{"compound": "alpha-quartz GeO2", "space_group": "P3121", "system": "vacancy of O next to interstitial H, charge +1", "method": "r2SCAN", "remark": "the vacancy's electrons may be shared out unevenly", "avg. Bader charge (2 O sites, 2.9 Å from defect center) [e]": -1.25, "Q_Ge (Bader, single atom at r = 3.0 Å from the defect centre) [e]": 2.51, "Q_Ge (Bader, single atom at r = 3.3 Å from the defect centre) [e]": 2.51, "Q_O (Bader, single atom at r = 3.4 Å from the defect centre) [e]": -1.24, "Q_O (Bader, single atom at r = 3.7 Å from the defect centre) [e]": -1.25, "Q_Ge (Bader, single atom at r = 3.8 Å from the defect centre) [e]": 2.52}
{"compound": "amorphous In-Ga-Zn-O (In:Ga:Zn = 3:1:2)", "system": "Zn atom (bonded to 4 O; 2.05 Å from the defect) at an O vacancy (charge 0; the missing O was bonded to 2 In, 1 Ga and 1 Zn; nearest metals Ga at 1.5 Å, In at 1.9 Å, Zn at 2.0 Å, In at 2.6 Å and Ga at 3.0 Å)", "method": "r2SCAN", "remark": "not checked against measurements; a learned potential made the glass; with the core hole its sign may differ", "Zn 1s XPS binding energy shift (initial-state approximation) referenced to the mean of all Zn sites in the defect-free film [eV]": 0.70, "initial-state Zn 1s core-level binding energy shift relative to the same atom in the defect-free structure [eV]": 0.39}
{"compound": "O-site Cl dopant in amorphous InGaZnO (In/Ga/Zn = 1/3/2)", "system": "charge +1, as a chloride ion, with Cl bonded to Ga at 2.27 Å, In at 2.55 Å, In at 2.67 Å", "method": "r2SCAN", "remark": "a learned potential made the glass", "highest harmonic wavenumber of the defect with the host atoms frozen [cm-1]": 305, "atoms-in-molecules (AIM) charge on that chlorine atom [e]": -0.62}
{"compound": "diamond cubic Si", "space_group": "Fd-3m", "system": "I on Si's site, charge +1", "method": "r2SCAN + T-matrix", "remark": "not checked against measurements; rough, as its electronic state depends on the k-points", "phonon frequency at the scattering resonance [THz]": 2.1}
{"compound": "gas-phase DEA reaction GeFI3 + e⁻ → GeI3⁻ + F", "method": "r2SCAN-D4//ωB97X-D3(BJ)", "remark": "not checked against measurements", "minimum energy thermochemically required for the reaction at 0 K [eV]": 1.05}
{"compound": "amorphous In-Ga-Zn oxide (In:Ga:Zn = 3:1:1)", "system": "O atom (bonded to 1 In, 1 Ga and 2 Zn; 2.92 Å from the defect) at an O vacancy holding one H (charge +1; as H on metal; the missing O was bonded to 2 In and 1 Zn; nearest metals In at 1.8 Å, Zn at 1.9 Å, In at 2.1 Å, In at 3.3 Å and Zn at 3.4 Å)", "method": "LAK on r2SCAN geometries", "remark": "such values missed their lab check; a learned potential made the glass; includes a lasting rearrangement of the glass", "electric quadrupole coupling constant C_Q of the O-17 nucleus [MHz]": -3.24}
{"compound": "formation of surface-bound cyclopentadienyl and SiCl2 from adsorbed cyclo[CH(SiCl2)CHCHCHCH] on the Si termination of tetragonal MoSi2(112)", "method": "harmonic transition-state theory on rev-vdW-DF2", "remark": "this method missed its lab check on barriers; the surface itself rearranges", "log10 of the forward rate constant in s⁻¹ at 200 °C": 1.0, "log10 of the forward rate constant in s⁻¹ at 300 °C": 3.2, "log10 of the forward rate constant in s⁻¹ at 400 °C": 4.9, "log10 of the backward rate constant in site⁻¹ s⁻¹ at 300 °C and unit coverages": 7.6}
{"compound": "the gas-phase dissociation ReCl → Re + Cl", "method": "CCSD(T)//ωB97X-D3(BJ)", "remark": "not checked against measurements; includes a large, rough spin-orbit shift; a ground state's spin is unsure", "D_0 [eV]": 3.18}
{"compound": "pre-reaction complex of the gas-phase protolysis MoCl4 + N2H4 → Mo(NH2NH)Cl3 + HCl", "system": "triplet", "method": "PBE0-D3(BJ)//ωB97X-D3(BJ)", "remark": "not checked against measurements", "enthalpy at 298 K with respect to the infinitely separated reactants [kJ/mol]": -116.5}
{"compound": "bilayer of WSSe (S-W-Se from the bottom) on MoSe2 in AbA AbA stacking", "system": "sites lettered from the bottom, anions in capitals, strained to a common lattice", "method": "optB86b-vdW", "remark": "not checked against measurements; sensitive to the choice of valence shells", "E − E(AbA BcB) [meV per unit cell]": 75.41, "vdW gap d_vdW (atomic plane to atomic plane) [angstrom]": 3.715}
{"compound": "zinc blende Al0.67Sc0.33N with Ti on 4.17% of the cation sites and C on 4.17% of the anion sites", "system": "stress-free, one quasi-random Al30Sc16Ti2C2N46 cell", "method": "r2SCAN+rVV10", "Al effective coordination number": 4.0, "mean bond length around Al [angstrom]": 1.917, "Sc effective coordination number": 4.0, "mean bond length around Sc [angstrom]": 2.076, "Ti effective coordination number": 4.0, "mean bond length around Ti [angstrom]": 1.951}
{"compound": "gaseous BHCl2", "system": "name: dichloroborane", "method": "B2GP-PLYP-D3(BJ)//ωB97X-D3(BJ)", "remark": "not checked against measurements", "adiabatic electron affinity [eV]": 0.18, "vertical photodetachment energy of the anion [eV]": 1.19}
{"compound": "titanium-doped HfO2 in the polar Pca2_1 phase, Ti on 6.25% of cation sites", "system": "(001) film at 0% biaxial strain, one quasi-random Hf30Ti2O64 cell", "method": "r2SCAN", "remark": "not checked against measurements", "lattice constant a [angstrom]": 5.242, "b [angstrom]": 5.011, "c-axis length [angstrom]": 5.046}
{"compound": "α-cristobalite SiO2(101) with 4.9 Q3 silanols (single Si-OH) per nm²", "system": "reaction O-WF5* + H2O2 → O-WF4(OOH)* + HF (co-reactant's ligand exchange; following O-H* + WF6 → O-WF5* + HF; the grafted W is bonded to one O of the surface), 1.63 nm² cell", "method": "RPBE//r2SCAN+rVV10", "remark": "not checked against measurements", "adsorption energy before reaction (negative if bound) [eV]": -0.33, "E_rxn (separated products vs. separated reactants) [eV]": 0.46, "overall reaction energy at the best site found, separated reactants to separated products [eV]": 0.20, "reaction energy from separated reactants to adsorbed products, before desorption [eV]": 0.92, "desorption energy of the gas-phase product [eV]": -0.45}
{"compound": "supported Rh_2 cluster on bare InP(110)", "system": "lowest form found, including any reaction with the surface", "method": "HSE06+D3(BJ)//r2SCAN+rVV10", "remark": "the same calculation in r2SCAN+rVV10 missed its lab check; an atom lies within the surface; it reacts with the surface, and a lower structure may well be missing", "island binding energy per atom with respect to well-separated adatoms (> 0 if bound) [eV]": 1.11, "binding energy per atom relative to free atoms (positive = bound) [eV]": 4.94}
{"compound": "HfO2", "space_group": "Pca21, No. 29", "system": "H in an interstitial position (H_i), charge 0, spin 1/2, about C1 symmetry, nucleus: O with 4 Hf at 2.11 to 2.25 Å, 2.58 Å from the atom with the most spin", "method": "r2SCAN on HSE06 geometries", "remark": "this charge is never the stable one; the electron may be partly the host's own; in a test radical the isotropic part was over 25% off the all-electron value", "isotropic part of the ¹⁷O hyperfine tensor [MHz]": -14.6, "anisotropic part b of the ¹⁷O hyperfine interaction (A∥ = a_iso + 2b) [MHz]": -3.75}